When Cd1 Hg2 Se3 (Cc) is calculated with SOGGA11, the atomic volume is 32.3 Å³/atom. When the (001) Br5 Cs1 Rb4 surface (Immm) (12.2 Å thick) is calculated with LDA (remark: doubtful: it includes the strain energy of another functional's geometry), the surface energy per unit area is 0.26 J/m^2. We ran r2SCAN on a neutral In vacancy (next to 2 In and 10 Ti) in Ti5In3 (Cmmm) (32-atom cell) and found that its DOS near E_F (about ±0.4 eV) is 1.159 states/eV per atom. When Ru2IrCo (P-6m2) is calculated with HSEsol, the computed E_gap is 0.00 eV. We ran LDA on the (111) tricopper silicide surface (Pm3̄m) (4.2 Å thick) and found that its electron work function is 4.97 eV. When the (001) La2 Rh2 Zn1 surface (C2/c) (3.8 Å thick) is calculated with optB88-vdW, the computed E_gap is 0.00 eV. When the (001) surface of HfB12 (Fm-3m) (11.0 Å film) is calculated with TM, the electron work function is 5.25 eV. When a film with its surfaces parallel to the (010) planes of Fe5 Ni1 (~15 Å thick ({110} of the parent cubic lattice), outermost Fe replaced by Cr) is calculated with PBEsol (remark: doubtful), the mean distance to the closest neighbouring atom is 2.402 Å, the thickness d from the bottommost to the topmost atom is 13.37 Å and the distance from a substituted site to the nearest host atom in the film is 2.388 Å. When the (11-20) surface of Rh2Sn3 (P63/mmc) (6.3 Å film) is calculated with r2SCAN, the surface energy per unit area is 1.15 J/m^2. We ran r2SCAN on Ta2Co3Si (P63/mmc) and found that its DOS near E_F (about ±0.4 eV) is 0.929 states/eV per atom. We ran r2SCAN on a neutral vacancy on the antimony sublattice (V_Sb) (next to 2 Pd) in Ca2 Pd3 Sb4 (I4/mmm) (36-atom supercell, referenced to the pure elements) and found that its E_form is 0.99 eV. When nitrogen on the oxygen site (N_O) in a sheet of Br2 Cd1 O2 Sn2 (with 16.7% nitrogen) is calculated with r2SCAN (remark: doubtful), the E_vac − E_CBM is 5.47 eV.